Simulation summary

formula & system & functional & remark & isotropic ¹¹⁵In hyperfine coupling a [MHz] & axial ¹¹⁵In hyperfine coupling b (A∥ = a + 2b) [MHz] \\
\hline
bixbyite In$_{2}$O$_{3}$ & substitutional Mg impurity at the In site adjacent to a substitutional Zr impurity at the In site, charge +1, spin 1/2, on the In site with 6 O at a mean 2.18 Å and the In site with 6 O at a mean 2.19 Å, about C1 symmetry, nucleus: In with 6 O at 2.12 to 2.29 Å, 2.29 Å from the atom with the most spin & PBEsol on HSE06 geometries & the isotropic part lacks core polarization & -53.5 & -1.94 \\
InP (indium phosphide) & substitutional O impurity at the P site adjacent to a substitutional S impurity at the P site, charge +1, spin 1/2, about Cs symmetry, nucleus: In with 4 P at 2.55 to 2.58 Å, 7.05 Å from the atom with the most spin, mean of 2 alike & DD-PBE0 on HSE06 geometries & this charge is never the stable one; the isotropic part lacks core polarization & 69.9 & 2.59 \\